Computed values

Task: estimate the r2SCAN result for a P_C-F_C pair in 4H-carborundum (4H host, defect of charge +2 at the C site having 4 Si atoms 1.89 Å away) (remark: such values missed their lab check; the frozen core may make Si's shifts 10 to 20% too large).
Answer: Si 2p binding energy shift relative to defect-free bulk in the initial-state approximation (single atom 1.9 Å from the defect centre) 0.75 eV, Si 2p binding energy shift relative to defect-free bulk in the initial-state approximation (single atom 2.4 Å from the defect centre) 1.84 eV, mean Si 2p BE shift vs. defect-free bulk in the initial-state approximation (2 atoms 2.5 Å from the defect centre, lower-valued of 2 groups at this distance) 0.82 eV, initial-state chemical shift of the silicon 2p binding energy, referenced to the perfect lattice, for the atom with the higher value of 2 distinct kinds lying 2.5 Å from the centre of the defect 1.82 eV, Si 2p binding energy shift relative to defect-free bulk in the initial-state approximation (single atom 2.9 Å from the defect centre) 0.86 eV and Si 2p binding energy shift relative to defect-free bulk in the initial-state approximation (single atom 3.4 Å from the defect centre) 0.80 eV

Q: What does PBEsol give for wurtzite GaN doped with 50% Sc on the cation sites ((0001) film, equibiaxial strain +2%, one SQS realization (Ga₂₄Sc₂₄N₄₈), single polarization domain) (remark: not checked against measurements)?
A: The piezoelectric modulus e33 is 3.85 C/m², the piezoelectric modulus e31 is -0.64 C/m², the piezoelectric modulus e15 is -0.11 C/m² and the thin-film piezoelectric stress constant e31,f (clamped) is -4.74 C/m².

Task: estimate the a collision-limit estimate on CCSD(T)//PBE0-D3(BJ) result for the gas-phase reaction [InH2I]2 → 2 InH2I (remark: not checked against measurements).
Answer: log₁₀ of the upper-bound high-pressure-limit rate coefficient in s⁻¹ at 200 °C 5.8, log₁₀ of the upper-bound high-pressure-limit rate coefficient in s⁻¹ at 300 °C 7.9 and log₁₀ of the upper-bound high-pressure-limit rate coefficient in s⁻¹ at 400 °C 9.4

Task: estimate the r2SCAN result for the tetragonal tungsten silicide (100) surface (space group I4/mmm, #139) (C11b structure, 16.1 Å thick slab, relaxed (1×1) surface cell, cleaved at an interlayer spacing of 1.61 Å, mixed W–Si termination on both surfaces, topmost Si atom).
Answer: outward displacement from the ideal bulk position 0.34 Å, in-plane displacement from the bulk position 1.71 Å, Bader charge -0.04 e and minimum Si-Si distance 2.247 Å